PbMg₅S₄Se₂ [P3m1] by LDA -> computed bandgap energy 1.36 eV
Ag₂CuAu₉ [C2/m], -0.75% biaxial strain in the (100) plane by SevenNet-0 (machine-learned potential) -> atomic volume 17.6 Å3/atom
RaAs₂O₆ [P3̄1m], +2.4% uniaxial strain along [1-100] by B1WC -> computed bandgap energy 4.80 eV
BaAgCuAs₂ [P4/nmm] by r²SCAN -> computed bandgap energy 0.00 eV
Ti₅W₄ [I4/mmm] by r²SCAN -> ρ 10.98 g/cc, avg. NN distance r_NN 2.696 Å, length of lattice vector a 9.623 Å, c 3.183 Å, average first-shell bond length around the Ti site 2.956 Å
TaNi₆Cd [P4/mmm], -1% biaxial strain in the (001) plane by LAK -> D(E) averaged from about 0.2 eV below to about 0.2 eV above E_F 0.885 states/eV per atom, elastic strain energy 2.070 meV atom⁻¹, average of the two in-plane principal stresses (tension taken as positive) -1.875 GPa
Sc₄ZnCuGa₂ [P4/mmm] by SevenNet-0 (machine-learned potential) (remark: without LO-TO splitting) -> ω_max(Γ) 193 cm-1
Mg₅PrY₂ [I4/mmm], at 4.5 GPa by PBEsol -> relative volume change -8.859 %
Ti₂TaMoCo₁₂ [Fmm2], at 2.5 GPa by MACE-MPA-0 (machine-learned potential) -> atomic volume 11.7 Å3/atom
S [P2₁/c], -3.6% biaxial strain in the (100) plane by HSE03 -> computed bandgap energy 2.99 eV; vs experimental value: unstrained S (orthorhombic, Fddd): band gap 2.6 eV
CsNaOsO₄ [I4̄] by PBEsol -> computed bandgap energy 1.11 eV
hexagonal TaB₂, +3.6% uniaxial strain along [11-20], other dimensions held by PBEsol -> computed bandgap energy 0.00 eV; vs experimental value: unstrained TaB2 (P6/mmm): band gap 0 eV (metallic, no gap)